Computed values

At the r2SCAN level, CoCuSb in P4/nmm shows a formation enthalpy of 0.06 eV/atom.

According to r2SCAN, Nb2Ru3Sn2 in R3m has a formation enthalpy of -0.38 eV/atom.